First-principles data

## Tl4SrPbTi2S8 (No. 3)
r2SCAN+rVV10 results
ΔHf: -1.11 eV atom⁻¹

## Ba4Bi3ThO12 (No. 148), spin-unpolarized
r2SCAN+rVV10 results
ΔHf: -2.46 eV atom⁻¹

## SrPt2As2 (Pbcn)
DFT-HSE06 results
ΔHf: -0.91 eV atom⁻¹

## BaPtO3 (Pnma)
DFT-HSE06 results
ΔHf: -1.58 eV atom⁻¹

## AlB2-type ScB2 (P6/mmm)
DFT-r2SCAN results
ΔHf: -0.91 eV atom⁻¹
experiment: formation enthalpy = -63.3 kcal/mol (298 K)

## Be4SeS3 (No. 215)
DFT-HSE06 results
ΔHf: -1.12 eV atom⁻¹

## BaCu4Te2 (No. 65)
DFT-PBEsol results
ΔHf: -0.36 eV atom⁻¹

## KMn2FeO6 (No. 63)
r2SCAN+U results
ΔHf: -1.89 eV atom⁻¹

## Rb4NaLu3Ta2O12 (No. 3)
r2SCANh results
ΔHf: -2.93 eV atom⁻¹

## Na2ZnSn5 (No. 9)
DFT-r2SCAN results
ΔHf: -0.17 eV atom⁻¹

## LiAlGe5 (No. 5)
r2SCAN+rVV10 results
ΔHf: -0.05 eV atom⁻¹

## CsTa3O8 (Cmcm)
DFT-HSE06 results
ΔHf: -2.85 eV atom⁻¹

## Sr3Cd2O5 (R-3m)
DFT-r2SCAN results
ΔHf: -2.28 eV atom⁻¹

## NiAlO2 (No. 11)
r2SCAN+U results
ΔHf: -2.21 eV atom⁻¹

## TlSr2LaHf2Zr2O12 (No. 1)
DFT-r2SCAN results
ΔHf: -3.45 eV atom⁻¹

## pyrite-type zinc diselenide (No. 205)
DFT-r2SCAN results
ΔHf: -0.43 eV atom⁻¹

## GaAl3As4 (No. 121)
DFT-HSE06 results
ΔHf: -0.57 eV atom⁻¹

## KGa(PO4)F (Pna21)
DFT-r2SCAN results
ΔHf: -2.55 eV atom⁻¹

## Na2PtIn (No. 216)
DFT-r2SCAN results
ΔHf: -0.31 eV atom⁻¹

## Mg6B2N (P-6m2)
DFT-r2SCAN results
ΔHf: -0.25 eV atom⁻¹

## Fe4O5 (Cmcm)
r2SCANh results
ΔHf: -1.65 eV atom⁻¹

## ZnBe3Se4 (No. 121)
DFT-HSE06 results
ΔHf: -0.90 eV atom⁻¹

## CdInPS (No. 25)
DFT-r2SCAN results
ΔHf: -0.53 eV atom⁻¹

## YGaN2 (No. 61)
DFT-r2SCAN results
ΔHf: -1.06 eV atom⁻¹